Simulation summary

hybrid DFT (HSE06) predicts that Be3SeS2 in Cmc21 has a calculated band gap of 4.4 eV.
hybrid DFT (HSE06) gives Al2 Hf1 Te4 in No. 194 a calculated band gap of 0.0 eV.
r2SCAN+rVV10 gives Be4 Cd1 Te5 in No. 115 a calculated band gap of 1.9 eV.
DFT (r2SCAN) gives La3RhO in Pnma a calculated band gap of 0.0 eV.
hybrid DFT (HSE06) predicts that As3 In3 Te1 Zn1 in No. 160 has a calculated band gap of 0.8 eV.
hybrid DFT (HSE06) predicts that Ac3 O3 Sb1 in No. 62 has a calculated band gap of 1.1 eV.
HSEsol predicts that Au5 Li3 S4 in No. 166 has a calculated band gap of 2.4 eV.
DFT (r2SCAN) predicts that Mo2 O7 Rb2 in No. 164 has a calculated band gap of 4.5 eV.
DFT (r2SCAN) predicts that B4 S7 Zn1 in No. 5 has a calculated band gap of 2.8 eV.
DD-RSH-CAM with spin-orbit coupling gives Br3 O1 Ta1 in No. 11 a calculated band gap of 4.9 eV.
DD-r2SCANH with spin-orbit coupling gives O6 Rh1 Sb1 Sn1 in No. 102 a calculated band gap of 3.2 eV.
DFT (r2SCAN) predicts that Hf2Ta2CN3 in R-3m has a calculated band gap of 0.0 eV.
hybrid DFT (HSE06) predicts that As1 Bi1 Cd1 Cs2 Sr1 in No. 129 has a calculated band gap of 0.0 eV.
G0W0 with spin-orbit coupling predicts that CsAlO2 in Cmce has a calculated band gap of 6.8 eV.
DD-r2SCANH with spin-orbit coupling predicts that Ga1 Si1 Te1 in No. 166 has a calculated band gap of 1.2 eV.
hybrid DFT (HSE06) gives Al2 O3 in No. 8 a calculated band gap of 5.5 eV. When Al2 O3 (phase not stated) is measured, the band gap is 8.7 eV (approximate value).